First-principles data

| Formula | Space group | Case | Method | Minimum Au–Au nearest-neighbor distance [Å] | Smallest separation between any gold atom and its nearest aluminum neighbour [Å] | Minimum Al–Al nearest-neighbor distance [Å] |
|---|---|---|---|---|---|---|
| cubic AuAl₂ | Fm-3m, no. 225 | Al randomly substituted for Au, 5.8 defects per 100 lattice sites, i.e. 17% of the Au sublattice | PBEsol | 4.22 | 2.56 | 2.62 |